Calculated properties

Compound, Space group, Case, Method, D(E) averaged from about 0.2 eV below to about 0.2 eV above E_F [states/eV per atom]
trigonal WMoSi₂(101̄0) surface, "P3̄m1, #164", 5.4 Å film, GGA-PBEsol, 0.849